the reaction BHF2* → BHF* + F* on Ru(0001); RPBE//rev-vdW-DF2 (remark: a reactant or product has no intact minimum); activation barrier relative to the adsorbed reactant 0.72 eV; ETS relative to the gas-phase reactant 0.34 eV
elementary step Mo(CO)* + * → Mo* + CO* on Mo(321); RPBE//rev-vdW-DF2; activation barrier relative to the adsorbed reactant 0.07 eV